Calculated properties

| Formula | Symmetry | System | Functional | Remark | H-B bond distance at the defect in the 96-site cell with one k-point [Å] |
|---|---|---|---|---|---|
| BN | F-43m, #216 | H at an interstitial site neighboring a N vacancy defect (H_i–v_N), charge state +2, C_3v symmetry | RPBE at r2SCAN's lattice | the H fills the vacancy | 1.469 |